First-principles data

| Compound | Space group | Method | Remark | Enthalpy of mixing ΔH$_{mix}$ from the Cmmm end members SrCa$_{3}$S$_{4}$ and SrCa$_{3}$Te$_{4}$ [meV per atom] |
|---|---|---|---|---|
| Ca$_{3}$SrTe$_{3}$S | Amm2 | HSE | doubtful: it includes the strain energy of another functional's geometry | 43.70 |